At the TASK level, SrLaAlO4 [I4mm] (remark: doubtful) shows a hole effective mass (harmonic mean over directions) of 1.730 mₑ. At the DFT-HSE06 level, BaMg₂Si₂O₇ [C2/c, monoclinic] (-1% uniaxial strain parallel to [100]) (remark: doubtful) shows a hole effective mass (harmonic mean over directions) of 5.157 mₑ. At the DFT-PBEsol level, Cd₂As₃I [C2/c, monoclinic] shows a hole effective mass (harmonic mean over directions) of 0.460 mₑ. According to DFT-r2SCAN, lutetium orthoniobate (LuNbO₄) [I4₁/a, tetragonal] (lattice fixed to that of LuBiO₄) (remark: doubtful) has a hole effective mass (harmonic mean over directions) of 2.314 mₑ. At the DFT (LDA) level, C₁₄H₄I₆N₄ [P1̄, triclinic] (remark: doubtful) shows a hole effective mass (harmonic mean over directions) of 2.390 mₑ. According to HISS, Cd₃Be₂STe₄ [Cm, monoclinic] (remark: doubtful) has a hole effective mass (harmonic mean over directions) of 0.338 mₑ. According to DFT (LDA), rubidium fluoride (RbF) [Fm3̄m, cubic] (lattice fixed to that of CsF) (remark: doubtful) has a hole effective mass (harmonic mean over directions) of 3.207 mₑ. According to DFT-r2SCAN, Sn₃GeSi₂ [C222₁, orthorhombic] has a hole effective mass (harmonic mean over directions) of 0.070 mₑ and a ΔE relative to the I4̄m2 configuration of -0.551 meV atom⁻¹.